Computed values

The H interstitial next to O-site N in hexagonal La$_{2}$O$_{3}$ (in its lowest form at each charge) was studied in DFT (r2SCAN) (remark: the pair may not be bound; not checked against measurements), where its trap level E$_{t}$ − E$_{v}$ (0/−2) equals 3.34 eV, its pressure derivative of the (0/-2) level position above the valence-band maximum equals 4 meV/GPa and its pressure derivative of the (0/-2) level depth below the conduction-band minimum equals -3 meV/GPa.
Within harmonic transition-state theory on rev-vdW-DF2, the breakdown of surface-bound CH$_{2}$OH to adsorbed CH$_{2}$ and OH fragments on (010)-oriented ScSi (Sc/Si surface termination, unit cell edges c < a < b) (remark: this method missed its lab check on barriers; the program warned about an electronic state) is found to have a log10(k$_{rev}$/s⁻¹) at 300 °C, per site at unit coverages of -3.2.
SiGe (F-43m) with In on 6.25% of the Ge sites (1.5×10²¹ cm⁻³) (ordered alloy, periodic array of neutral dopants, at the undoped r2SCAN lattice, no spin-orbit coupling) was studied in LAK on r2SCAN geometries (remark: not checked against measurements), where its energy shift upon doping of the lowest component of the split valence band maximum equals -0.944 eV, its share of the valence-band-edge spectral weight in the lowest split level equals 11 %, its doping shift ΔE$_{v}$ of the second-lowest-energy component of the split VB edge equals 0.274 eV and its Bloch spectral weight of the second level of the split VBM in order of increasing energy equals 87 %.
The Pt interstitial in quartz (SiO$_{2}$) [P3$_{2}$21, trigonal] (net spin 1 μB at charge +1 and 0 μB at charge 0) was studied in HISS (remark: such values missed their lab check), where its emission FWHM at 0 K for electron capture in charge state +1 equals 0.53 eV and its emission bandwidth at 0 K for hole capture by a center of charge 0 equals 0.55 eV.
the aqueous cleavage of the Ti-O bond of Ti(OH)3-OTi(OH)3 (a cluster model of TiO2) by HF2⁻ with NH4⁺ (3 further explicit waters, etchant at 1 mol/L, its parts already together, a path on which the metal first binds the new group) was studied in PBE0-D3(BJ)/SMD//B3LYP-D4 (remark: this method missed its lab check; includes the metal's uptake of water; the metal may hold too few waters; forms with a further bridge, which can be much lower, were left out), where its ΔG(separated reactants → product complex) at 25 °C equals -19.2 kJ/mol.
An O atom (bonded to 1 H at 0.98 Å, 1 Al at 1.97 Å and 1 In at 2.06 Å; bonded to the added H; 2.0 Å into the amorphous In3GaZn2O8 from the interface) at an O vacancy with added H (charge +3; 2.2 Å into the amorphous In3GaZn2O8 from the interface) in a stack of Al$_{2}$O$_{3}$ on In$_{3}$GaZn$_{2}$O$_{8}$ (both amorphous) was studied in HSE06 ΔSCF (remark: atoms' shifts narrowly missed their lab check; one small model of the interface; includes a wider rearrangement of the stack; atoms move off their sites; the passivant doesn't stay bonded at the defect), where its O 1s core-level shift with respect to the mean binding energy in the interior of a-In$_{3}$GaZn$_{2}$O$_{8}$ without the defect equals 2.50 eV.
the gas-phase dissociative ionization e⁻ + Sn(NMe2)3 → Sn(NMe2)2⁺ + NMe2 + 2 e⁻ was studied in r2SCAN-D4//ωB97X-D3(BJ) (remark: not checked against measurements), where its E$_{th}$ (thermochemical, 0 K) equals 7.72 eV.
Within PBE0-D3(BJ)//ωB97X-D3(BJ), the gas-phase dissociation SnMe3(OPh) → SnMe2(OPh) + CH3 (remark: not checked against measurements) is found to have a D_0 of 2.84 eV.
Within r2SCAN+rVV10, a vacancy of Se beside a vacancy of Se across the layer in free-standing monolayer SnSe (puckered) is found to have a q at E$_{F}$ = E$_{VBM}$ + E$_{g}$/2 of 0.00 e.
An oxygen–indium divacancy in ZnGaInO$_{4}$ [P2/m, monoclinic] (with its cations ordered, on the In site with 6 O neighbours at a mean 2.19 Å and the O site with 3 In + 1 Zn neighbours at a mean 2.12 Å, net spin 1 μB at charge +2 and 2 μB at charge +1, in a metastable form at charge +2) was studied in HSE06 + one-dimensional multiphonon theory (remark: may be a broken-symmetry spin state; one charge is never the lowest (negative U); one charge would lose its carrier to a band; from an extrapolated curve; such values missed their lab check badly, and real capture can be far faster), where its direct NMP hole capture cross section, 300 K, charge state +1 equals 4.7e-22 cm², its direct NMP hole capture cross section, 450 K, charge state +1 equals 2e-20 cm², its direct multiphonon hole capture coefficient at 300 K for the defect in charge state +1 equals 3.8e-15 cm³/s and its thermal activation energy of σ$_{p}$ near 300 K, hole capture by the defect in charge state +1 equals 0.28 eV.
a Si_2O≡Si• defect near the interface of the Al-doped HfO$_{2}$/SiO$_{2}$/Si(001) stack (0.5 Å into the Si from interface 1, the upper (001) face of Si against SiO2, total charge 0, reaction: Si• + H2 → Si-H + H) was studied in hybrid DFT (HSE06) (remark: one path at one site in one model; this method missed its lab check), where its formation energy of the initial state from the neutral dangling bond and gas-phase H$_{2}$ equals 0.11 eV, its E$_{TS}$ − E(DB⁰) − E(H$_{2}$, gas) equals 1.02 eV, its FS energy referenced to the separated reactants, neutral dangling bond and gas-phase H$_{2}$ equals 0.99 eV and its reaction energy from isolated reactants to isolated products equals 0.89 eV.
the gas-phase dissociative electron attachment e⁻ + SnMe3(OAc) → SnMe2(OAc)⁻ (rearranged) + CH3 was studied in ωB97M-V//ωB97X-D3(BJ) (remark: not checked against measurements), where its E$_{th}$ (thermochemical, 0 K) equals 0.79 eV.